DFT results

hexagonal ScCo2 (P6_3/mmc) / r²SCAN / total magnetic moment per atom: 0.8 μ_B/atom
trigonal MnSbTe (P3m1), 2D form, 2 layers / LDA / total magnetic moment per atom: 0.9 μ_B/atom
orthorhombic chromic oxide (Immm) / PBEsol+SOC (remark: not the ground state) / total magnetic moment per atom: 1.2 μ_B/atom
monoclinic CoPt3Ni2 (C2/m), (100)-oriented surface, 12.9 Å film / GGA-PBEsol / total magnetic moment per atom: 0.7 μ_B/atom